DFT results

Q: What does PBEsol give for a neutral La antisite on the Mg site in Al2LaMgPt4 in R-3m (32-atom cell)?
A: The density of electronic states g(E) within roughly 0.4 eV on either side of the Fermi level is 0.418 states/eV per atom.

Task: estimate the r2SCAN result for As substituting for Ru in L12 NbRu3 (1 in 24).
Answer: density of electronic states g(E) within roughly 0.4 eV on either side of the Fermi level 0.941 states/eV per atom

Q: What does r2SCAN give for a neutral Sn monovacancy in Ca3Sn in P63/m (24-atom cell)?
A: The density of electronic states g(E) within roughly 0.4 eV on either side of the Fermi level is 0.622 states/eV per atom.

Q: What does PBEsol give for a neutral O interstitial in Hf5Si4 in P-31m (54-atom cell)?
A: The density of electronic states g(E) within roughly 0.4 eV on either side of the Fermi level is 0.441 states/eV per atom.

Task: estimate the HSE06 result for a neutral O monovacancy (next to 2 Ti) in O9Sr3TaTi2 in P-3m1 (30-atom cell).
Answer: density of electronic states g(E) within roughly 0.4 eV on either side of the Fermi level 0.204 states/eV per atom

Q: What does SG4 give for Nb substituting for Zr in N8TaY3Zr3 in R-3m (1 in 12)?
A: The density of electronic states g(E) within roughly 0.4 eV on either side of the Fermi level is 0.172 states/eV per atom.

Task: estimate the OFR2 result for Au7Bi in Fm-3m.
Answer: density of electronic states g(E) within roughly 0.4 eV on either side of the Fermi level 0.333 states/eV per atom

Task: estimate the rVV10 result for Sb substituting for S in Pt2SSe5Ti in P3m1 (1 in 4).
Answer: density of electronic states g(E) within roughly 0.4 eV on either side of the Fermi level 0.377 states/eV per atom

Q: What does vdW-DF give for Pb substituting for Al (10-fold site) in Hf2TiRh2NiAl3 in Amm2 (1 in 9)?
A: The density of electronic states g(E) within roughly 0.4 eV on either side of the Fermi level is 0.488 states/eV per atom.

Q: What does SOGGA11 give for a neutral Sn monovacancy (site 2 of 3) in Ni3PdSn4Sr2 in P-4m2 (30-atom cell)?
A: The density of electronic states g(E) within roughly 0.4 eV on either side of the Fermi level is 0.699 states/eV per atom.

Task: estimate the r2SCAN+D3(BJ) result for Cu7Pd5 in C2/m.
Answer: density of electronic states g(E) within roughly 0.4 eV on either side of the Fermi level 0.439 states/eV per atom

Task: estimate the r2SCAN result for PdNi2Si3 in P4mm.
Answer: density of electronic states g(E) within roughly 0.4 eV on either side of the Fermi level 0.284 states/eV per atom